Relaxed structures from a DFT study of N2O adsorbed on Ru(0001) precovered with 1.3 dmbd per nm²

They can include metastable forms and reference structures, such as a clean host or a free molecule. Learned potentials proposed many of the starting structures, and made any amorphous part.

A slab (C12H20N2ORu100), relaxed in rev-vdW-DF2 with the first 50 atoms held:
135
Lattice="13.5531 0 0 -6.7765 11.7373 0 0 0 25" pbc="T T F"
Ru 0 1.565 6
Ru 2.711 1.565 6
Ru 5.421 1.565 6
Ru 8.132 1.565 6
Ru 10.842 1.565 6
Ru -1.355 3.912 6
Ru 1.355 3.912 6
Ru 4.066 3.912 6
Ru 6.777 3.912 6
Ru 9.487 3.912 6
Ru -2.711 6.26 6
Ru 0 6.26 6
Ru 2.711 6.26 6
Ru 5.421 6.26 6
Ru 8.132 6.26 6
Ru -4.066 8.607 6
Ru -1.355 8.607 6
Ru 1.355 8.607 6
Ru 4.066 8.607 6
Ru 6.776 8.607 6
Ru -5.421 10.955 6
Ru -2.711 10.955 6
Ru 0 10.955 6
Ru 2.711 10.955 6
Ru 5.421 10.955 6
Ru 1.355 0.782 8.138
Ru 4.066 0.782 8.138
Ru 6.777 0.782 8.138
Ru 9.487 0.782 8.138
Ru 12.198 0.782 8.138
Ru 0 3.13 8.138
Ru 2.711 3.13 8.138
Ru 5.421 3.13 8.138
Ru 8.132 3.13 8.138
Ru 10.843 3.13 8.138
Ru -1.355 5.477 8.138
Ru 1.355 5.477 8.138
Ru 4.066 5.477 8.138
Ru 6.777 5.477 8.138
Ru 9.487 5.477 8.138
Ru -2.711 7.825 8.138
Ru 0 7.825 8.138
Ru 2.711 7.825 8.138
Ru 5.421 7.825 8.138
Ru 8.132 7.825 8.138
Ru -4.066 10.172 8.138
Ru -1.355 10.172 8.138
Ru 1.355 10.172 8.138
Ru 4.066 10.172 8.138
Ru 6.777 10.172 8.138
Ru -0.006 1.565 10.239
Ru 5.429 1.57 10.244
Ru 4.07 8.616 10.231
Ru 2.698 1.569 10.279
Ru 8.124 1.564 10.282
Ru 10.832 1.568 10.287
Ru -1.351 3.902 10.283
Ru 1.349 3.919 10.291
Ru 4.058 3.91 10.291
Ru 6.787 3.921 10.263
Ru 9.489 3.919 10.251
Ru -2.718 6.261 10.266
Ru 0.01 6.261 10.281
Ru 2.702 6.271 10.281
Ru 5.421 6.269 10.274
Ru 8.134 6.266 10.276
Ru -4.07 8.605 10.275
Ru -1.353 8.608 10.269
Ru 1.352 8.607 10.276
Ru 6.778 8.602 10.282
Ru -2.712 10.939 10.266
Ru -5.421 10.95 10.269
Ru 0.005 10.969 10.302
Ru 2.701 10.951 10.284
Ru 5.423 10.955 10.267
Ru 4.019 0.747 12.333
Ru 1.343 0.755 12.33
Ru 9.451 0.8 12.331
Ru 12.178 0.76 12.343
Ru 8.164 3.147 12.324
Ru -1.371 5.517 12.346
Ru 1.376 5.476 12.337
Ru 4.069 5.473 12.329
Ru 6.779 5.471 12.334
Ru 9.452 5.494 12.345
Ru -0.029 7.804 12.336
Ru 8.131 7.832 12.337
Ru -2.724 7.865 12.327
Ru -4.077 10.15 12.329
Ru -1.391 10.136 12.321
Ru 4.09 10.19 12.333
Ru 6.81 10.152 12.323
Ru 6.755 0.812 12.428
Ru 0.016 3.113 12.436
Ru 2.753 3.131 12.429
Ru 5.442 3.26 12.365
Ru 2.698 7.834 12.422
Ru 5.435 7.812 12.357
Ru 10.854 3.147 12.45
Ru 1.319 10.214 12.462
N 5.306 1.736 13.641
C -0.173 1.681 14.105
C -2.486 4.595 14.144
C 3.909 8.719 14.09
H 12.541 0.895 14.235
H -1.64 5.373 14.256
H 4.102 9.837 14.268
N 4.161 1.477 14.351
O 3.32 2.575 14.358
C -0.582 3.015 14.521
C 11.482 3.251 14.519
C 2.606 8.233 14.55
H 4.784 8.172 14.512
H 0.755 1.271 14.561
H 10.163 5.008 14.632
H -0.159 7.691 14.65
C 1.473 9.179 14.617
C 1.615 10.601 14.614
H 2.59 11.055 14.818
H 0.776 11.172 15.021
H -0.637 9.359 15.091
C 0.176 8.624 15.161
H 1.688 6.416 15.332
H 3.455 6.373 15.252
H 9.579 2.695 15.402
H 1.317 3.543 15.43
H 10.807 1.412 15.47
C 10.652 2.499 15.54
H 0.079 4.83 15.511
C 2.593 7.024 15.461
C 0.243 3.743 15.56
H 0.306 8.347 16.224
H 2.644 7.34 16.521
H 10.935 2.814 16.563
H -0.051 3.409 16.573

A slab (C12H20N2ORu100), relaxed in rev-vdW-DF2 with the first 50 atoms held:
135
Lattice="13.5531 0 0 -6.7765 11.7373 0 0 0 25" pbc="T T F"
Ru 0 1.565 6
Ru 2.711 1.565 6
Ru 5.421 1.565 6
Ru 8.132 1.565 6
Ru 10.842 1.565 6
Ru -1.355 3.912 6
Ru 1.355 3.912 6
Ru 4.066 3.912 6
Ru 6.777 3.912 6
Ru 9.487 3.912 6
Ru -2.711 6.26 6
Ru 0 6.26 6
Ru 2.711 6.26 6
Ru 5.421 6.26 6
Ru 8.132 6.26 6
Ru -4.066 8.607 6
Ru -1.355 8.607 6
Ru 1.355 8.607 6
Ru 4.066 8.607 6
Ru 6.776 8.607 6
Ru -5.421 10.955 6
Ru -2.711 10.955 6
Ru 0 10.955 6
Ru 2.711 10.955 6
Ru 5.421 10.955 6
Ru 1.355 0.782 8.138
Ru 4.066 0.782 8.138
Ru 6.777 0.782 8.138
Ru 9.487 0.782 8.138
Ru 12.198 0.782 8.138
Ru 0 3.13 8.138
Ru 2.711 3.13 8.138
Ru 5.421 3.13 8.138
Ru 8.132 3.13 8.138
Ru 10.843 3.13 8.138
Ru -1.355 5.477 8.138
Ru 1.355 5.477 8.138
Ru 4.066 5.477 8.138
Ru 6.777 5.477 8.138
Ru 9.487 5.477 8.138
Ru -2.711 7.825 8.138
Ru 0 7.825 8.138
Ru 2.711 7.825 8.138
Ru 5.421 7.825 8.138
Ru 8.132 7.825 8.138
Ru -4.066 10.172 8.138
Ru -1.355 10.172 8.138
Ru 1.355 10.172 8.138
Ru 4.066 10.172 8.138
Ru 6.777 10.172 8.138
Ru 5.431 1.57 10.232
Ru 0.006 6.256 10.242
Ru -5.419 10.948 10.234
Ru -0.001 1.56 10.252
Ru 2.695 1.572 10.278
Ru 8.115 1.555 10.286
Ru 10.834 1.56 10.277
Ru -1.349 3.922 10.283
Ru 1.352 3.908 10.294
Ru 4.056 3.906 10.288
Ru 6.791 3.911 10.281
Ru 9.488 3.919 10.271
Ru -2.713 6.254 10.266
Ru 2.718 6.265 10.264
Ru 5.419 6.255 10.272
Ru 8.14 6.258 10.256
Ru -4.071 8.596 10.279
Ru -1.35 8.592 10.278
Ru 1.349 8.603 10.285
Ru 4.052 8.617 10.272
Ru 6.775 8.618 10.279
Ru -2.698 10.938 10.269
Ru 5.422 10.946 10.284
Ru 0.001 10.971 10.295
Ru 2.709 10.956 10.28
Ru 1.336 0.766 12.324
Ru 4.045 0.757 12.31
Ru 9.439 0.756 12.337
Ru 12.158 0.765 12.333
Ru 8.182 3.148 12.331
Ru 6.795 5.447 12.344
Ru 4.049 5.47 12.328
Ru 9.483 5.473 12.33
Ru -2.714 7.819 12.33
Ru 2.727 7.854 12.334
Ru -1.352 10.114 12.329
Ru -4.031 10.15 12.332
Ru 1.358 10.175 12.344
Ru 4.036 10.183 12.335
Ru -0.025 3.117 12.441
Ru 2.751 3.081 12.423
Ru 10.813 3.097 12.352
Ru 5.435 3.254 12.367
Ru -1.354 5.504 12.446
Ru 1.406 5.483 12.352
Ru -0.012 7.835 12.357
Ru 5.383 7.796 12.35
Ru 8.111 7.822 12.444
Ru 6.785 10.195 12.443
Ru 6.789 0.764 12.451
N 5.341 1.71 13.622
C -1.406 2.598 14.14
C 0.04 6.026 14.104
C 6.736 7.303 14.146
C -5.385 10.743 14.104
H 1.133 5.652 14.235
H -4.292 10.386 14.231
N 4.188 1.417 14.329
H 11.056 2.959 14.263
H 5.639 7.653 14.257
O 3.339 2.504 14.351
C -0.428 3.607 14.519
C -0.937 5.024 14.508
C 7.702 8.324 14.519
C 7.188 9.739 14.507
H 1.329 0.009 14.577
H 12.224 1.61 14.633
H 6.822 6.317 14.641
H -0.029 7.025 14.585
H 5.239 9.478 15.447
H 5.822 11.151 15.429
H 0.955 2.227 15.473
H 1.489 3.904 15.519
H 10.665 4.8 15.453
H -2.245 6.458 15.458
H 9.051 6.921 15.461
H -3.898 8.593 15.451
C 6.139 10.104 15.538
C 0.599 3.261 15.574
C -1.969 5.399 15.55
C 8.751 7.974 15.552
H 0.149 3.38 16.578
H -1.561 5.232 16.565
H 8.346 8.131 16.57
H 6.547 9.969 16.558

A slab (C12H20N2ORu100), relaxed in rev-vdW-DF2 with the first 50 atoms held:
135
Lattice="13.5531 0 0 -6.7765 11.7373 0 0 0 25" pbc="T T F"
Ru 0 1.565 6
Ru 2.711 1.565 6
Ru 5.421 1.565 6
Ru 8.132 1.565 6
Ru 10.842 1.565 6
Ru -1.355 3.912 6
Ru 1.355 3.912 6
Ru 4.066 3.912 6
Ru 6.777 3.912 6
Ru 9.487 3.912 6
Ru -2.711 6.26 6
Ru 0 6.26 6
Ru 2.711 6.26 6
Ru 5.421 6.26 6
Ru 8.132 6.26 6
Ru -4.066 8.607 6
Ru -1.355 8.607 6
Ru 1.355 8.607 6
Ru 4.066 8.607 6
Ru 6.776 8.607 6
Ru -5.421 10.955 6
Ru -2.711 10.955 6
Ru 0 10.955 6
Ru 2.711 10.955 6
Ru 5.421 10.955 6
Ru 1.355 0.782 8.138
Ru 4.066 0.782 8.138
Ru 6.777 0.782 8.138
Ru 9.487 0.782 8.138
Ru 12.198 0.782 8.138
Ru 0 3.13 8.138
Ru 2.711 3.13 8.138
Ru 5.421 3.13 8.138
Ru 8.132 3.13 8.138
Ru 10.843 3.13 8.138
Ru -1.355 5.477 8.138
Ru 1.355 5.477 8.138
Ru 4.066 5.477 8.138
Ru 6.777 5.477 8.138
Ru 9.487 5.477 8.138
Ru -2.711 7.825 8.138
Ru 0 7.825 8.138
Ru 2.711 7.825 8.138
Ru 5.421 7.825 8.138
Ru 8.132 7.825 8.138
Ru -4.066 10.172 8.138
Ru -1.355 10.172 8.138
Ru 1.355 10.172 8.138
Ru 4.066 10.172 8.138
Ru 6.777 10.172 8.138
Ru -0.006 1.562 10.24
Ru 5.429 1.573 10.238
Ru 9.489 3.917 10.249
Ru 4.066 8.611 10.236
Ru 2.701 1.567 10.28
Ru 8.127 1.555 10.285
Ru 10.832 1.566 10.288
Ru -1.35 3.903 10.286
Ru 1.352 3.915 10.292
Ru 4.061 3.91 10.29
Ru 6.79 3.919 10.261
Ru -2.717 6.26 10.265
Ru 0.016 6.252 10.278
Ru 2.699 6.266 10.278
Ru 5.419 6.268 10.274
Ru 8.134 6.264 10.276
Ru -4.069 8.607 10.275
Ru -1.354 8.604 10.268
Ru 1.364 8.606 10.284
Ru 6.777 8.602 10.281
Ru -5.418 10.947 10.273
Ru -2.712 10.939 10.273
Ru -0.006 10.977 10.274
Ru 2.704 10.96 10.282
Ru 5.424 10.953 10.27
Ru 4.023 0.748 12.332
Ru 1.344 0.753 12.331
Ru 9.43 0.798 12.344
Ru 12.182 0.757 12.344
Ru 8.169 3.137 12.322
Ru -1.372 5.51 12.343
Ru 1.379 5.476 12.341
Ru 4.066 5.471 12.332
Ru 6.778 5.474 12.331
Ru 9.453 5.489 12.342
Ru -2.749 7.848 12.325
Ru -0.028 7.809 12.35
Ru 8.138 7.83 12.337
Ru -4.075 10.149 12.329
Ru -1.383 10.137 12.333
Ru 6.812 10.149 12.324
Ru 4.081 10.194 12.341
Ru 6.78 0.814 12.437
Ru 0.02 3.114 12.431
Ru 2.76 3.129 12.43
Ru 5.447 3.254 12.361
Ru 5.436 7.807 12.352
Ru 1.338 10.162 12.442
Ru 10.855 3.144 12.453
Ru 2.734 7.823 12.452
N 5.316 1.729 13.635
C -0.159 1.681 14.101
C -2.475 4.593 14.15
C 3.883 8.742 14.114
C 0.197 9.252 14.143
H 12.553 0.898 14.237
H 4.127 9.87 14.23
H -1.632 5.375 14.255
H -0.042 8.13 14.262
N 4.169 1.466 14.351
O 3.33 2.562 14.361
C -0.564 3.018 14.515
C 11.501 3.253 14.523
C 2.523 8.418 14.523
C 1.563 9.58 14.523
H 0.77 1.271 14.555
H 10.176 5.002 14.642
H 4.71 8.173 14.589
H -0.619 9.826 14.625
H 9.604 2.69 15.416
H 1.341 3.527 15.423
H 3.033 6.514 15.432
H 1.067 11.498 15.41
H 10.837 1.412 15.476
C 10.679 2.498 15.547
C 0.272 3.753 15.541
H 0.137 4.843 15.465
H 1.302 6.902 15.493
C 1.787 10.677 15.542
H 2.799 11.102 15.467
C 2.311 7.334 15.559
H 10.967 2.815 16.568
H -0.035 3.451 16.561
H 2.432 7.751 16.577
H 1.667 10.272 16.566

A slab (C12H20N2ORu100), relaxed in rev-vdW-DF2 with the first 50 atoms held:
135
Lattice="13.5531 0 0 -6.7765 11.7373 0 0 0 25" pbc="T T F"
Ru 0 1.565 6
Ru 2.711 1.565 6
Ru 5.421 1.565 6
Ru 8.132 1.565 6
Ru 10.842 1.565 6
Ru -1.355 3.912 6
Ru 1.355 3.912 6
Ru 4.066 3.912 6
Ru 6.777 3.912 6
Ru 9.487 3.912 6
Ru -2.711 6.26 6
Ru 0 6.26 6
Ru 2.711 6.26 6
Ru 5.421 6.26 6
Ru 8.132 6.26 6
Ru -4.066 8.607 6
Ru -1.355 8.607 6
Ru 1.355 8.607 6
Ru 4.066 8.607 6
Ru 6.776 8.607 6
Ru -5.421 10.955 6
Ru -2.711 10.955 6
Ru 0 10.955 6
Ru 2.711 10.955 6
Ru 5.421 10.955 6
Ru 1.355 0.782 8.138
Ru 4.066 0.782 8.138
Ru 6.777 0.782 8.138
Ru 9.487 0.782 8.138
Ru 12.198 0.782 8.138
Ru 0 3.13 8.138
Ru 2.711 3.13 8.138
Ru 5.421 3.13 8.138
Ru 8.132 3.13 8.138
Ru 10.843 3.13 8.138
Ru -1.355 5.477 8.138
Ru 1.355 5.477 8.138
Ru 4.066 5.477 8.138
Ru 6.777 5.477 8.138
Ru 9.487 5.477 8.138
Ru -2.711 7.825 8.138
Ru 0 7.825 8.138
Ru 2.711 7.825 8.138
Ru 5.421 7.825 8.138
Ru 8.132 7.825 8.138
Ru -4.066 10.172 8.138
Ru -1.355 10.172 8.138
Ru 1.355 10.172 8.138
Ru 4.066 10.172 8.138
Ru 6.777 10.172 8.138
Ru -0.003 1.565 10.239
Ru 5.43 1.571 10.236
Ru 2.698 1.565 10.279
Ru 8.123 1.563 10.285
Ru 10.837 1.572 10.283
Ru -1.346 3.901 10.284
Ru 1.349 3.913 10.303
Ru 4.061 3.905 10.29
Ru 6.793 3.921 10.255
Ru 9.495 3.916 10.251
Ru -2.712 6.264 10.268
Ru 0.012 6.262 10.274
Ru 2.704 6.257 10.271
Ru 5.422 6.268 10.269
Ru 8.131 6.264 10.275
Ru -4.063 8.606 10.282
Ru -1.35 8.603 10.28
Ru 1.349 8.614 10.281
Ru 4.062 8.607 10.268
Ru 6.77 8.596 10.287
Ru -2.708 10.937 10.263
Ru 5.412 10.94 10.268
Ru -5.423 10.951 10.274
Ru -0.002 10.977 10.296
Ru 2.709 10.958 10.272
Ru 4.027 0.742 12.332
Ru 12.176 0.749 12.349
Ru 1.343 0.753 12.334
Ru 9.448 0.782 12.338
Ru 8.167 3.15 12.323
Ru 5.46 3.218 12.34
Ru 6.814 5.446 12.32
Ru -1.374 5.514 12.347
Ru 1.355 5.489 12.345
Ru 4.094 5.45 12.344
Ru 9.456 5.496 12.343
Ru -0.02 7.838 12.345
Ru 8.159 7.827 12.336
Ru -2.714 7.861 12.336
Ru -1.361 10.132 12.337
Ru -4.079 10.154 12.328
Ru 1.333 10.238 12.334
Ru 4.056 10.217 12.318
Ru 6.796 10.154 12.323
Ru 0.018 3.112 12.439
Ru 2.756 3.096 12.413
Ru 10.861 3.149 12.448
Ru 5.435 7.85 12.416
Ru 2.667 7.865 12.417
Ru 6.784 0.774 12.453
N 5.327 1.72 13.642
C -0.18 1.667 14.094
C -2.473 4.597 14.147
H 12.528 0.884 14.233
H 3.76 5.005 14.192
N 4.183 1.467 14.35
H -1.624 5.373 14.258
C 1.668 7.108 14.255
O 3.348 2.583 14.358
C -0.578 3.003 14.521
C 11.489 3.249 14.517
H 1.699 6.011 14.463
C 4.184 7.248 14.526
C 2.865 7.899 14.539
H 0.746 1.249 14.55
H 10.18 5.011 14.638
H 0.726 7.544 14.636
C 5.398 8.005 14.614
C 4.265 5.783 14.869
H 5.34 9.058 14.899
H 5.297 5.45 15.032
H 6.271 7.492 15.025
H 3.438 9.959 15.018
H 1.697 9.636 15.082
C 2.688 9.199 15.29
H 10.776 1.406 15.438
H 9.579 2.715 15.399
C 10.649 2.495 15.529
H 1.319 3.492 15.452
C 0.247 3.701 15.582
H 0.087 4.79 15.567
H 3.674 5.584 15.783
H 2.765 9.022 16.38
H 10.941 2.788 16.555
H -0.053 3.34 16.584

A slab (C12H20N2ORu100), relaxed in rev-vdW-DF2 with the first 50 atoms held:
135
Lattice="13.5531 0 0 -6.7765 11.7373 0 0 0 25" pbc="T T F"
Ru 0 1.565 6
Ru 2.711 1.565 6
Ru 5.421 1.565 6
Ru 8.132 1.565 6
Ru 10.842 1.565 6
Ru -1.355 3.912 6
Ru 1.355 3.912 6
Ru 4.066 3.912 6
Ru 6.777 3.912 6
Ru 9.487 3.912 6
Ru -2.711 6.26 6
Ru 0 6.26 6
Ru 2.711 6.26 6
Ru 5.421 6.26 6
Ru 8.132 6.26 6
Ru -4.066 8.607 6
Ru -1.355 8.607 6
Ru 1.355 8.607 6
Ru 4.066 8.607 6
Ru 6.776 8.607 6
Ru -5.421 10.955 6
Ru -2.711 10.955 6
Ru 0 10.955 6
Ru 2.711 10.955 6
Ru 5.421 10.955 6
Ru 1.355 0.782 8.138
Ru 4.066 0.782 8.138
Ru 6.777 0.782 8.138
Ru 9.487 0.782 8.138
Ru 12.198 0.782 8.138
Ru 0 3.13 8.138
Ru 2.711 3.13 8.138
Ru 5.421 3.13 8.138
Ru 8.132 3.13 8.138
Ru 10.843 3.13 8.138
Ru -1.355 5.477 8.138
Ru 1.355 5.477 8.138
Ru 4.066 5.477 8.138
Ru 6.777 5.477 8.138
Ru 9.487 5.477 8.138
Ru -2.711 7.825 8.138
Ru 0 7.825 8.138
Ru 2.711 7.825 8.138
Ru 5.421 7.825 8.138
Ru 8.132 7.825 8.138
Ru -4.066 10.172 8.138
Ru -1.355 10.172 8.138
Ru 1.355 10.172 8.138
Ru 4.066 10.172 8.138
Ru 6.777 10.172 8.138
Ru -0.001 10.951 10.234
Ru -0.005 1.57 10.272
Ru 2.705 1.568 10.25
Ru 5.43 1.557 10.281
Ru 8.129 1.566 10.272
Ru 10.847 1.567 10.278
Ru -1.354 3.913 10.272
Ru 1.35 3.915 10.283
Ru 4.061 3.92 10.273
Ru 6.787 3.914 10.283
Ru 9.49 3.914 10.284
Ru -2.715 6.266 10.272
Ru 0.005 6.258 10.274
Ru 2.711 6.264 10.268
Ru 5.426 6.263 10.259
Ru 8.128 6.267 10.275
Ru -4.067 8.607 10.273
Ru -1.359 8.595 10.274
Ru 1.358 8.61 10.282
Ru 4.077 8.599 10.278
Ru 6.77 8.604 10.267
Ru -5.413 10.971 10.273
Ru -2.711 10.96 10.292
Ru 2.708 10.954 10.284
Ru 5.414 10.962 10.269
Ru 1.341 0.816 12.331
Ru 9.523 0.8 12.337
Ru 12.201 0.786 12.339
Ru -0.006 3.13 12.339
Ru 8.166 3.141 12.334
Ru 10.838 3.135 12.342
Ru 2.69 3.153 12.336
Ru 5.407 3.166 12.343
Ru 6.785 5.446 12.336
Ru -1.36 5.481 12.339
Ru 1.365 5.482 12.34
Ru 4.03 5.498 12.318
Ru 9.509 5.457 12.334
Ru -2.669 7.804 12.331
Ru 0.003 7.782 12.335
Ru 2.691 7.828 12.331
Ru -1.366 10.136 12.35
Ru -4.067 10.192 12.349
Ru 4.039 10.192 12.325
Ru 6.798 10.23 12.337
Ru 6.806 0.767 12.431
Ru 5.394 7.829 12.436
Ru 8.131 7.848 12.408
Ru 1.389 10.168 12.356
Ru 4.077 0.805 12.459
C 7.995 9.321 14.125
C -0.159 11.034 14.084
C 4.322 2.229 14.158
H -1.015 10.261 14.225
H 5.172 3.005 14.251
H 7.112 10.015 14.32
C 6.231 0.643 14.5
C 4.744 0.887 14.526
C 7.811 7.929 14.547
H -4.654 9.811 14.547
H 6.963 5.225 14.602
C 6.452 7.38 14.618
C 5.268 8.179 14.604
H 0.753 10.6 14.553
H 3.426 2.639 14.658
H 5.33 9.248 14.829
H 4.365 7.708 15.002
H 5.277 5.621 15.088
C 6.319 5.966 15.136
H -3.681 7.754 15.168
H 8.983 6.227 15.262
H 8.146 1.128 15.395
H 6.972 2.457 15.447
C 8.892 7.313 15.409
H 2.865 0.341 15.46
C 7.08 1.364 15.526
H -2.673 10.793 15.518
C 3.941 0.143 15.574
O 12.369 0.705 15.762
N -0.22 1.393 15.874
N 0.705 2.049 15.942
H 6.653 5.923 16.191
H 6.779 1.068 16.549
H 8.683 7.498 16.48
H 4.242 0.475 16.586

A slab (C12H20N2ORu100), relaxed in rev-vdW-DF2 with the first 50 atoms held:
135
Lattice="13.5531 0 0 -6.7765 11.7373 0 0 0 25" pbc="T T F"
Ru 0 1.565 6
Ru 2.711 1.565 6
Ru 5.421 1.565 6
Ru 8.132 1.565 6
Ru 10.842 1.565 6
Ru -1.355 3.912 6
Ru 1.355 3.912 6
Ru 4.066 3.912 6
Ru 6.777 3.912 6
Ru 9.487 3.912 6
Ru -2.711 6.26 6
Ru 0 6.26 6
Ru 2.711 6.26 6
Ru 5.421 6.26 6
Ru 8.132 6.26 6
Ru -4.066 8.607 6
Ru -1.355 8.607 6
Ru 1.355 8.607 6
Ru 4.066 8.607 6
Ru 6.776 8.607 6
Ru -5.421 10.955 6
Ru -2.711 10.955 6
Ru 0 10.955 6
Ru 2.711 10.955 6
Ru 5.421 10.955 6
Ru 1.355 0.782 8.138
Ru 4.066 0.782 8.138
Ru 6.777 0.782 8.138
Ru 9.487 0.782 8.138
Ru 12.198 0.782 8.138
Ru 0 3.13 8.138
Ru 2.711 3.13 8.138
Ru 5.421 3.13 8.138
Ru 8.132 3.13 8.138
Ru 10.843 3.13 8.138
Ru -1.355 5.477 8.138
Ru 1.355 5.477 8.138
Ru 4.066 5.477 8.138
Ru 6.777 5.477 8.138
Ru 9.487 5.477 8.138
Ru -2.711 7.825 8.138
Ru 0 7.825 8.138
Ru 2.711 7.825 8.138
Ru 5.421 7.825 8.138
Ru 8.132 7.825 8.138
Ru -4.066 10.172 8.138
Ru -1.355 10.172 8.138
Ru 1.355 10.172 8.138
Ru 4.066 10.172 8.138
Ru 6.777 10.172 8.138
Ru -0.001 10.951 10.235
Ru -0.004 1.57 10.272
Ru 2.705 1.568 10.252
Ru 5.429 1.557 10.28
Ru 8.128 1.567 10.272
Ru 10.847 1.566 10.278
Ru -1.354 3.914 10.271
Ru 1.35 3.915 10.284
Ru 4.06 3.919 10.273
Ru 6.787 3.915 10.282
Ru 9.49 3.914 10.285
Ru -2.715 6.266 10.272
Ru 0.005 6.259 10.274
Ru 2.711 6.264 10.267
Ru 5.427 6.263 10.259
Ru 8.128 6.266 10.274
Ru -4.068 8.606 10.272
Ru -1.36 8.596 10.274
Ru 1.357 8.61 10.282
Ru 4.077 8.599 10.278
Ru 6.771 8.605 10.266
Ru -5.413 10.971 10.273
Ru -2.711 10.961 10.293
Ru 2.707 10.955 10.285
Ru 5.414 10.963 10.269
Ru 1.338 0.817 12.331
Ru 9.524 0.8 12.338
Ru 12.202 0.786 12.339
Ru -0.006 3.129 12.34
Ru 8.165 3.142 12.334
Ru 10.838 3.135 12.341
Ru 2.69 3.155 12.339
Ru 5.407 3.168 12.343
Ru 6.786 5.447 12.336
Ru -1.361 5.482 12.338
Ru 1.365 5.483 12.339
Ru 4.031 5.499 12.317
Ru 9.509 5.457 12.334
Ru -2.669 7.804 12.331
Ru 0.003 7.783 12.335
Ru 2.69 7.829 12.33
Ru -4.068 10.191 12.349
Ru 4.039 10.193 12.325
Ru 6.797 10.23 12.338
Ru 6.805 0.768 12.434
Ru 5.394 7.829 12.429
Ru 8.13 7.848 12.41
Ru -1.365 10.136 12.351
Ru 1.387 10.168 12.356
Ru 4.078 0.805 12.456
C 4.32 2.243 14.148
C 8.001 9.321 14.122
C -0.169 11.042 14.092
H 5.174 3.016 14.248
H -1.026 10.27 14.23
H 7.121 10.017 14.32
C 6.22 0.652 14.503
C 4.733 0.899 14.523
H -4.645 9.814 14.535
H 3.425 2.661 14.645
H 6.987 5.228 14.622
C 6.468 7.378 14.635
C 7.822 7.931 14.552
C 5.28 8.167 14.603
H 0.741 10.609 14.564
H 5.334 9.239 14.816
H 4.378 7.693 14.998
H 5.297 5.616 15.094
C 6.337 5.965 15.153
H -3.664 7.761 15.162
H 9.003 6.232 15.257
H 8.133 1.142 15.399
C 8.911 7.318 15.408
H 2.847 0.372 15.456
C 7.066 1.376 15.53
H 6.954 2.469 15.452
H -2.701 10.818 15.527
C 3.922 0.169 15.575
H 6.659 5.923 16.211
H 8.706 7.502 16.481
H 4.225 0.504 16.585
H 6.765 1.078 16.553
N 10.342 4.508 18.121
N 9.22 4.657 18.197
O 8.041 4.816 18.276
